Computed values

r2SCAN meta-GGA run on YHfN2Cl [P3m1] finished: density = 6.27 g/cm³, energy above competing phases = 48 meV/atom, cohesive energy = 6.36 eV/atom
r2SCAN meta-GGA run on BeSiB2N4 [I-42m] finished: density = 3.39 g/cm³, cohesive energy = 6.21 eV/atom